Computed values

Calculations on a surface O atom (bonded to 3 Hf, and to Zr of the adsorbate; 1.4 Å below the adsorbate-free surface's top heavy atom) beside the adsorbed product of the step O-H* + Zr(NMe2)4 → O-Zr(NMe2)3* + HNMe2 on hydroxylated monoclinic HfO2(-111), with 2.3 terminal OH, 2.3 bridging OH and 2.3 H2O per nm² (coverage 0.76 per nm²) with r2SCAN+rVV10 (remark: the product may have lower forms) yield a shortest O-Hf bond distance of 2.11 angstrom, a longest O–Hf bond length of 2.57 angstrom and a d(O–Zr_ads) of 2.24 angstrom.